First-principles data

Sc3HfZr2P6 in C2/m by PBEsol => lowest zone-center optical phonon frequency (negative if imaginary) 106.8 cm⁻¹
Sn₃PbTe₄ in Cmmm by PET-OMat-S (machine-learned potential) => Voigt–Reuss–Hill shear modulus 20.05 GPa, Young's modulus E in the Hill approximation 51.10 GPa, Poisson's ratio (Voigt–Reuss–Hill average) 0.274, longitudinal wave velocity of the polycrystalline aggregate 3.115 km s⁻¹, polycrystalline shear wave velocity 1.737 km s⁻¹, Debye temperature derived from elastic moduli 178.6 K
LaAuS2 in Pnnm by SevenNet-l3i5 (machine-learned potential) => average volume per atom 26.3 Å³/atom
GaAlFe₆Ge₄ in Immm by r2SCAN => average distance from Al to its 6 nearest neighbors 2.499 Å
Hf3TaC4 in Pmmm by PBEsol => near-Fermi-level density of states (DOS, window half-width ≈ 0.2 eV) 0.202 states/eV per atom, Voigt–Reuss–Hill shear modulus 210.9 GPa, Young's modulus E in the Hill approximation 505.3 GPa, Poisson's ratio (Voigt–Reuss–Hill average) 0.198, longitudinal wave velocity of the polycrystalline aggregate 6.465 km s⁻¹, polycrystalline shear wave velocity 3.967 km s⁻¹
CaGeN in P4/nmm, +2% axial strain in the [001] direction by HISS => theoretical bandgap 0.00 eV
SrPdSb in P-6m2 by HSE06 => theoretical bandgap 0.00 eV
Ag₂NaKTe₂ in P3̄m1 by PBEsol+D3 (remark: doubtful: it includes the strain energy of another functional's geometry) => ΔHf -0.50 eV/atom